LuH2 (lutetium dihydride) (space group Fm-3m, #225), using the LaH2 cell parameters; DFT (PBEsol); density of electronic states g(E) within roughly 0.2 eV on either side of the Fermi level 0.252 states/eV per atom; mean magnitude of the group velocity on the Fermi surface 6.169 10⁵ m/s; Voigt–Reuss–Hill shear modulus 27.19 GPa; modulus of elasticity (Hill average) 50.35 GPa; C11 54.32 GPa; C12 -5.23 GPa
D022 titanium trialuminide; DFT-LDA; density of electronic states g(E) within roughly 0.2 eV on either side of the Fermi level 0.425 states/eV per atom; mean magnitude of the group velocity on the Fermi surface 4.638 10⁵ m/s
cubic Laves phase Rh2Sr; MS2; density of electronic states g(E) within roughly 0.2 eV on either side of the Fermi level 0.979 states/eV per atom
B2 ruthenium monoaluminide (space group Pm-3m, #221); DFT (PBE); density of electronic states g(E) within roughly 0.2 eV on either side of the Fermi level 0.806 states/eV per atom; mean magnitude of the group velocity on the Fermi surface 5.480 10⁵ m/s; isotropically averaged Drude plasma energy 7.666 eV; directionally averaged resistivity–mean free path product 5.654 10⁻¹⁶ Ω m²
Ni-Ga compound Ni2Ga3 (space group P-3m1, #164); DFT (PBE); density of electronic states g(E) within roughly 0.2 eV on either side of the Fermi level 0.288 states/eV per atom
zirconium carbide (ZrC2) (space group P6/mmm, #191), using the ZrB2 cell parameters; SCAN; density of electronic states g(E) within roughly 0.2 eV on either side of the Fermi level 0.306 states/eV per atom; mean magnitude of the group velocity on the Fermi surface 8.363 10⁵ m/s
LaCu2Si2 (space group I4/mmm); DFT (PBE); density of electronic states g(E) within roughly 0.2 eV on either side of the Fermi level 0.284 states/eV per atom
TiTaAl2 (space group P4/mmm); DFT (PBEsol); density of electronic states g(E) within roughly 0.2 eV on either side of the Fermi level 0.666 states/eV per atom; mean magnitude of the group velocity on the Fermi surface 4.103 10⁵ m/s; Voigt–Reuss–Hill shear modulus 73.43 GPa; modulus of elasticity (Hill average) 187.9 GPa; C11 287.4 GPa; C12 52.40 GPa